DFT results

ordered SnS0.5Se0.5Te (P1, triclinic)
functional: r²SCAN
remark: doubtful: it includes the strain energy of another functional's geometry
energy per atom referenced to the C2-ordered phase with 100% unlike pairs: 1.323 meV/atom

LaYSi2O7 (C2/m), C2 order with 67% unlike pairs
functional: HSE06
energy per atom referenced to the C2-ordered phase with 100% unlike pairs: 0.971 meV/atom